First-principles data

1. a-InGaZnO4, 24 In atoms, defect-free, quenched sample 7: r2SCAN (remark: not checked against measurements; a learned potential made the glass) atom-to-atom spread (1σ) of the initial-state In 1s shift 0.30 eV, min. In 1s ΔEB (initial state, vs. mean) -0.50 eV, maximum initial-state In 1s CLS (site BE minus the atoms' mean BE) 0.66 eV